Calculated properties

| formula | symmetry | case | functional | remark | result |
|---|---|---|---|---|---|
| BaFe2Si2N | I4/mmm | - | MACE-MPA-0 (machine-learned potential) | - | shear modulus (VRH average) 43.13 GPa; Hill-averaged Young's modulus 111.9 GPa; elastic constant C11 123.5 GPa; elastic constant C12 76.23 GPa; elastic constant C13 61.51 GPa; elastic constant C33 189.3 GPa |
| In3Al2As5 | I-4m2 | - | mBEEF | doubtful: it includes the strain energy of another functional's geometry | E_form -0.4 eV/atom |
| SrAsH | P2_1/m | - | DFT-PBEsol | - | E_form -0.7 eV/atom |
| CdHgZn2S4 | Cm | ε_[010] = +0.75%, uniaxial | DFT-PBEsol | - | theoretical minimum direct band gap 0.931 eV |
| CaMg7O8 | P3m1 | - | vdW-DF3-opt2 | - | CBM effective mass 0.35 m_0 |
| 2H-TaS2 | - | ε_[1-100] = +3%, uniaxial | DFT (LDA) | - | DOS near E_F (about ±0.2 eV) 0.816 states/eV per atom |
| Sr2AuP | R3m | - | DFT (r2SCAN) | without LO-TO splitting | maximum zone-center phonon frequency (no LO-TO splitting) 221 cm^-1 |
| Ba2SrAs2 | P-3m1 | +0.75% (0001) biaxial strain | hybrid DFT (HSE06) | - | lowest zone-centre optic mode frequency (negative when imaginary) 71.24 cm^-1 |
| NaK3Br4 | Cmmm | - | DFT (LDA) | - | hole effective mass (harmonic mean over directions) 1.050 m_0 |
| ordered Sr0.5Ca0.5O2 | C2 | +1.5% (001) biaxial strain | hybrid DFT (HSE06) | - | cell volume per atom 14 Å3/atom |
| TaRuCo | P6_3/mmc | - | PET-OMat-S (machine-learned potential) | - | elastic constant C44 75.22 GPa; Voigt-Reuss-Hill Poisson ratio ν_VRH 0.326; polycrystalline longitudinal elastic wave velocity v_l 5.217 km/s; transverse elastic wave velocity in the polycrystal 2.652 km/s; Debye characteristic temperature from elastic data 368.0 K |
| HfNi2Cu3 | Cmmm | - | hybrid DFT (HSE06) | - | theoretical electronic band gap 0.0 eV |
| Zn2Si | Fm-3m | -2% (001) biaxial strain | OFR2 | - | theoretical electronic band gap 0.0 eV |
| Mg6GeO8 | Fm-3m | -3% biaxial strain in the (001) plane | DFT (LDA) | - | theoretical minimum direct band gap 4.468 eV |
| Y2Sc6O | Fm-3m | - | SevenNet-0 (machine-learned potential) | - | lowest zone-centre optic mode frequency (negative when imaginary) -413.5 cm^-1 |
| ordered Cd0.5Hg0.5Se | P4/mmm | - | vdW-DF-cx | doubtful | formation energy referenced to the Fm-3m phases of CdSe and HgSe 4.190 meV/atom |
| BaCu2P2 | I4/mmm | - | PET-OMAD-S (machine-learned potential) | - | lowest zone-centre optic mode frequency (negative when imaginary) 73.13 cm^-1 |
| La2Ni3Sn | P-6m2 | - | DFT (r2SCAN) | - | DOS near E_F (about ±0.2 eV) 0.752 states/eV per atom; polarization-averaged intraband plasma energy 3.184 eV; ab-plane unscreened plasma frequency 3.524 eV; ω_p ∥ c 2.361 eV; bulk resistivity × MFP, directional mean 18.18 10⁻¹⁶ Ω m²; product of resistivity and electron mean free path in the ab plane 14.92 10⁻¹⁶ Ω m² |
| CrHfAs2 | P-3m1 | +1% (0001) biaxial strain | N12 | - | cell volume per atom 17 Å3/atom |
| ScZrCoZn | P4mm | - | PET-OMat-S (machine-learned potential) | without LO-TO splitting | maximum zone-center phonon frequency (no LO-TO splitting) 235 cm^-1 |
| Au7Pt | Fm-3m | - | BEEF-vdW | - | cell volume per atom 18 Å3/atom |
| BiSb3S4Te2 | Cm | - | MACE-MPA-0+D3(BJ) (machine-learned potential) | - | cell volume per atom 27 Å3/atom |
| VMnGa2 | F-43m | - | DFT-PBEsol | - | cell volume per atom 13 Å3/atom |
| BeInAlSeS3 | P1 | - | DFT (r2SCAN) | - | average high-frequency dielectric constant 5.302; polarization-averaged long-wavelength refractive index 2.303 |